Formula	Case	Method	Remark	Overall reaction energy per atom removed [eV]
chlorinated monoclinic HfO2(-111) surface at a Cl coverage of 9.2 nm⁻²	reaction Hf* + 4 Cl* + 2 HBr(g) → Hf vacancy + HfCl2Br2(g) + 2 HCl(g) at a top Hf atom (originally bonded to 4 O and 3 Cl), surface area of 1.31 nm² per cell	RPBE//r²SCAN+rVV10	r2SCAN+rVV10 missed its lab check on which materials etch; includes the strain of a crowded layer; may include a rearrangement of the surface	-2.42
five-coordinate site of α-AlF3(01-12)	reaction Al* + 3 F* + 3 SiCl4(g) → Al vacancy + AlCl3(g) + 3 SiFCl3(g) at a top Al atom (originally bonded to 5 F), surface area of 1.92 nm² per cell	RPBE//r²SCAN+rVV10	r2SCAN+rVV10 missed its lab check on which materials etch	2.47
fluorinated α-Al2O3 (0001) surface with an F coverage of 10.2 nm⁻²	reaction Al* + 3 F* + 2 HCOOH(g) → Al vacancy + AlF(HCOO)2(g) + 2 HF(g) at a top Al atom (originally bonded to 3 F and 3 O), restructured surface, 1.37 nm² supercell	HSE06-D3(BJ)//r²SCAN+rVV10	r2SCAN+rVV10 missed its lab check on which materials etch; the starting site has a lower form; the surface has many rebuilt forms, and lower ones may exist	4.32
InF3(01-12) facet	reaction In* + 3 F* + 3 Zn(C2H5)2(g) → In vacancy + In(C2H5)3(g) + 3 ZnF(C2H5)(g) at a top In atom (originally bonded to 6 F), surface area of 1.17 nm² per cell	r²SCAN+rVV10	this method missed its lab check on which materials etch	4.07
fluorine-passivated β-Ga2O3(010) with 11.6 fluorine atoms per nm²	reaction Ga* + 3 F* + PMe3(g) → Ga vacancy + GaF3(PMe3)(g) at a top Ga atom (originally bonded to 3 F and 2 O), surface area of 1.37 nm² per cell	RPBE//r²SCAN+rVV10	not checked against measurements; the surface is metastable, as it has a lower form	0.82
β-ZrF4(100)	reaction Zr* + 4 F* + 4 SiI4(g) → Zr vacancy + ZrI4(g) + 4 SiFI3(g) at a top Zr atom (originally bonded to 6 F), 1.54 nm² cell	r²SCAN+rVV10	this method missed its lab check on which materials etch	2.30
MgCl2(10-14) facet	reaction Mg* + 2 Cl* + 2 HI(g) → Mg vacancy + MgI2(g) + 2 HCl(g) at a top Mg atom (originally bonded to 5 Cl), surface area of 1.56 nm² per cell	HSE06-D3(BJ)//r²SCAN+rVV10	r2SCAN+rVV10 missed its lab check on which materials etch	3.24
amorphous ZrF4 (a-ZrF4)	reaction Zr* + 4 F* + 4 HCl(g) → Zr vacancy + ZrCl4(g) + 4 HF(g) at a top Zr atom (originally bonded to 6 F), surface area of 1.39 nm² per cell	r²SCAN+rVV10	this method missed its lab check on which materials etch; one site of one small amorphous model	3.76